orthorhombic Ni₃Si₂ (space group No. 63), double counting: fixed, bands: r2scan, kelvin: 600 / r2SCAN+DMFT at 600 K with a fixed double counting / magnetic ions' share of the states at the poorer edge of the gap by DMFT, taken as 0 if there is no gap or a wide band sets it: 0.00 %
orthorhombic TaAsTe (space group No. 71), (0 1 1) surface plane / DFT (r2SCAN) / surface energy: 0.21 J/m2
FeGaGe2 (space group C2/m) / DFT (r2SCAN) / formation energy: 0.23 eV/atom
monoclinic MgPtMoO₆ (space group No. 11) / DFT (r2SCAN) / density: 6.23 g/cm³ / energy above competing phases: 70 meV/atom / cohesive energy: 5.14 eV/atom